Formula; Symmetry; System; Functional; Remark; Result
gallium–zirconium neutral-atom pair in isolation; -; in the lowest electronic state located; scalar-relativistic r2SCAN; -; "highest occupied orbital energy (0.7 Å apart) -3.32 eV; highest occupied orbital energy (0.8 Å apart) -3.42 eV; highest occupied orbital energy (0.9 Å apart) -3.52 eV; highest occupied orbital energy (1 Å apart) -3.64 eV; highest occupied orbital energy (1.1 Å apart) -4.15 eV; highest occupied orbital energy (1.2 Å apart) -3.92 eV"
Al(CH3)I(a) → Al(CH3)(a) + I(a) on the Mo(111) facet; -; -; r2SCAN+rVV10//rev-vdW-DF2; "the same calculation in rev-vdW-DF2 missed its lab check; no saddle, as the path falls straight to the products; the top lies below the separated reactants or products"; energy of the proposed path's top above the adsorbed reactant -0.06 eV
thermal ALD of NiSi on Ni/Si-terminated NiSi(111) from Ni(tmeda)Cl2, then Si2H6; -; doses: 10 Pa for 2 s then 100 Pa for 10 s, with 5 s purges, tmeda: tetramethylethylenediamine; a mean-field microkinetic model on optB88-vdW//rev-vdW-DF2 (worse than guessing on published processes); "this model missed its lab check; growth from the precursor alone may be false; the model has no sink for the precursor's carbon, so any that stays limits growth; no sign that the precursor is stable; some by-products' volatility is assumed"; highest temperature of the ALD window (scanned from 50 to 400 °C) 175 °C
SiF3CH3 surface species on tetragonal MoSi2(110) with Mo and Si in the outermost layer; -; -; rev-vdW-DF2; this method missed its lab check; "adsorption energy (negative if bound) -0.40 eV; formation energy (against CH4(g), SiH4(g), HF(g) and H2(g)) -4.26 eV"
a-In–Ga–Zn–O with cation ratio In:Ga:Zn = 3:1:1; -; O atom (of those within 4 Å) whose 1s level changes most at interstitial H (charge -1); HSE06 ΔSCF on r2SCAN geometries; "not checked against measurements; a learned potential made the glass; most sites include a lasting rearrangement of the glass; most sites probably have a lower form"; scatter (1σ) of the core-level O 1s binding-energy shift (over 16 sites) 0.42 eV
a shorted capacitor of polar (Pca21) Hf0.5Zr0.5O2 (111) between Ru(0001) electrodes; -; 6 cation planes thick, ordered alloy, hcp Ru strained to fit the film, abrupt single-domain model, polarization counted from cubic fluorite, with 1/2 H added for each outermost cation at its top interface, at the bottom electrode; TASK on r2SCAN+rVV10 geometries; "the same calculation in r2SCAN+rVV10 missed its lab check; includes any change in the interface's bonding"; change in the electron barrier on polarization switching (pointing away from the electrode minus toward it) -0.20 eV
H/Si(001)-(2×1), H-covered everywhere but the reaction site; -; reaction SnCl4(g) → SnCl3* + Cl* (dissociative adsorption) at the two atoms of one dimer (bare Si and bare Si), A = 2.36 nm² per surface cell; rev-vdW-DF2//r2SCAN+rVV10; not checked against measurements; reaction energy (from the separated reactants to the product) -3.20 eV
SiO2(101) (α-cristobalite, single SiOH: 4.9 nm⁻²); -; "C atom (in a molecule with no bond to the surface; bonded to 3 H and Hf) of intact adsorbed Hf(MeCp)2Me(OMe), surface coverage 0.61 nm⁻²"; PBEsol ΔSCF on r2SCAN+rVV10 geometries; not checked against measurements; core-level C 1s binding-energy shift (relative to C bonded to 3 H and Hf in gaseous Hf(MeCp)2Me(OMe)) 0.28 eV
amorphous ternary oxide containing indium and gallium in a mole ratio of 1 to 1; -; O atom (neighbours In at 2.07 Å (which has 5 O), In at 2.07 Å (6 O), In at 2.08 Å (6 O)), undefected host, quenched structure no. 2, broadening width 1 eV, energies corrected to reproduce the experimental peak in ZnO; r2SCAN with a full core hole; "not checked against measurements; a learned potential made the glass"; "peak cross-section of the O K-edge absorption (1st of 3 peaks) 1.06 Mb; peak cross-section of the O K-edge absorption (2nd of 3 peaks) 0.97 Mb; peak cross-section of the O K-edge absorption (3rd of 3 peaks) 0.31 Mb"
SiCl2SiCl3 adsorbed on Si-terminated NiSi2(111); -; -; rev-vdW-DF2; -; "net Bader charge on the adsorbate -0.24 e; work function change on adsorption (one adsorbate per 1.15 nm²) 0.29 eV; highest harmonic wavenumber of the adsorbate 565 cm-1"
near-interface O vacancy in a-Al2O3/β-Ga2O3(-201); -; 6.0 Å into the β-Ga2O3 from interface 2, at a site bonded to 4 Ga; r2SCAN; "one site in one model; the same calculation in HSE06 missed its lab check"; effective correlation energy U (charge +1) -1.20 eV
gas-phase dissociative electron attachment e⁻ + GeMe → Ge⁻ + CH3; -; -; PBE0-D3(BJ)//ωB97X-D3(BJ); not checked against measurements; thermochemical threshold energy at 0 K 1.28 eV
amorphous In-Ga-Zn oxide (In:Ga:Zn = 1:2:1); -; O atom (bonded to 1 In, 1 Ga and 1 Zn at 1.81 to 2.25 Å), defect-free, quenched sample 3; LAK on r2SCAN geometries; "such values missed their lab check; a learned potential made the glass; the sign means little, as η is near 1"; quadrupole coupling C_Q of ¹⁷O -3.95 MHz
amorphous ternary oxide containing gallium and zinc in a mole ratio of 1 to 2; -; "Ga atom (bonded to 4 O; 3.00 Å from the defect) at interstitial H (charge -1; as a hydroxyl; nearest metals Zn at 2.4 Å, Ga at 2.5 Å, Zn at 2.5 Å, Zn at 2.5 Å and Ga at 3.0 Å)"; r2SCAN; "such values missed their lab check; a learned potential made the glass; metals trap two of the electrons, and in HSE06 such forms are almost never as stable as charge +1; the sign means little, as η is near 1"; "quadrupole coupling C_Q of ⁷¹Ga 10.2 MHz; field-gradient asymmetry η 0.93"
anatase (TiO2); -; Fe_Ti; r2SCAN with HSE06 band edges; "a charge may not be stable; such peaks were too low in GaN; this method missed its lab check on levels"; emission peak if radiative (electron capture at charge 0) 1.02 eV
reaction SiCl(OH)3(g) + e⁻ → Si(OH)3⁺(g) + Cl⁻(g) + e⁻; -; -; ωB97M-V//ωB97X-D3(BJ); not checked against measurements; thermochemical threshold energy at 0 K 8.17 eV
gas-phase reaction TaF(OH)4 → TaF(OH)3 + OH; -; -; PBE0-D3(BJ); -; "Ta-O distance to the leaving ligand in the reactant 1.905 Å; total Wiberg-Mayer bond order to the leaving ligand 0.96; relaxed force constant of the bond that breaks 346 N/m; Bader charge on the leaving ligand in the reactant -0.59 e; electronic dissociation energy to unrelaxed fragments 530 kJ/mol"
vapor-phase conversion of GeCl4 and BH3 into GeHCl3 and BH2Cl by exchange of ligands; -; -; transition-state theory with Eckart tunneling on CCSD(T)//ωB97X-D3(BJ); "not checked against measurements; its basis overbinds saddles with such heavy atoms, so the barrier is probably too low"; "log10 of the rate constant in cm³ molecule⁻¹ s⁻¹ (100 °C, high-pressure limit) -20.7; log10 of the rate constant in cm³ molecule⁻¹ s⁻¹ (200 °C, high-pressure limit) -19.0; log10 of the rate constant in cm³ molecule⁻¹ s⁻¹ (300 °C, high-pressure limit) -17.9; log10 of the rate constant in cm³ molecule⁻¹ s⁻¹ (400 °C, high-pressure limit) -17.1"
β-ZrF4(100) plus one ZrF4 formula unit; -; reaction Zr* + F* + CH4(g) → Zr(CH3)* + HF(g) at the added Zr atom (originally bonded to 6 F), surface area of 1.54 nm² per cell; ωB97M-V//r2SCAN+rVV10; not checked against measurements; reaction energy of the ligand's uptake 2.38 eV
cerium-doped o-HfO2 (Pbcn), dopant content 6.25% of cation sites; -; εxx = εyy = -2% referred to the polar phase's (001) plane, this phase's own lowest-energy orientation, one SQS realization, Hf30Ce2O64; r2SCAN+rVV10; not checked against measurements; "shortest edge of the pseudocubic cell 4.945 Å; middle edge of the pseudocubic cell 5.147 Å; longest edge of the pseudocubic cell 5.721 Å"
InGaZnO4; P2/m; Al on Zn's site next to interstitial O, Ga and Zn ordered in rows, charge 0, spin 1/2, about C1 symmetry, nucleus: Ga with 5 O at 1.82 to 2.18 Å, 1.82 Å from the atom with the most spin; DD-PBE0 on HSE06 geometries; "this charge is never the stable one; the isotropic part lacks core polarization"; "isotropic ⁶⁹Ga hyperfine coupling a -66.9 MHz; axial ⁶⁹Ga hyperfine coupling b (A∥ = a + 2b) 1.25 MHz"
B in place of one W atom 2.2 Å below the W(110) surface; -; B relaxes off the site; BEEF-vdW on rescaled rev-vdW-DF2 geometries; the same calculation in rev-vdW-DF2 missed its lab check on pure metals; "substitution energy (B taken from gaseous BH3 minus 3/2 H2, W returned to solid W) 1.70 eV; segregation energy (from the like site 4.4 Å deep, negative if this site is favored) -0.07 eV"
antimonselite (Sb2Se3); -; B_Sb, 4c Wyckoff site, 6 Se neighbors at an average of 2.95 Å, chemical potentials referenced to the elemental phases (Δμi = 0); r2SCAN+rVV10 with HSE06 band edges; not checked against measurements; "formation energy with Fermi level in mid gap 1.15 eV; most stable charge with Fermi level in mid gap 0.00 e"
hydrogen–gold neutral-atom pair in isolation; -; most stable electronic state found, E = 0 for the dissociated atoms; scalar-relativistic PBE0; not checked against measurements; "interaction energy (0.3 Å apart) 525.1 eV; interaction energy (0.35 Å apart) 361.5 eV; interaction energy (0.4 Å apart) 255.2 eV; interaction energy (0.45 Å apart) 183.0 eV; interaction energy (0.5 Å apart) 132.7 eV; interaction energy (0.6 Å apart) 71.49 eV"